Simulation summary

compound & space group & case & method & median heat-carrier MFP [nm] & median group velocity of heat-carrying phonons [km s⁻¹] & median relaxation time τ of the heat carriers [ps] \\
\hline
YSc(BO3)2 & R-3 & at 300 K & r2SCAN meta-GGA & 35 & 3.9 & 8.0 \\